Simulation summary

Calculations on adsorbed GeH4 on bare Pd(111) (coverage 0.95 per nm², reacted: split into GeH (on Pd) and 3 × H (on Pd), 3 Ge-H bonds opened) with r²SCAN+rVV10 yield a change in nonlocal dispersion energy on adsorption of -0.36 eV.